Task: estimate the SevenNet-l3i5+D3(BJ) (machine-learned potential) result for RbAlHf2SO5 (Pmmm).
Answer: bulk modulus 131 GPa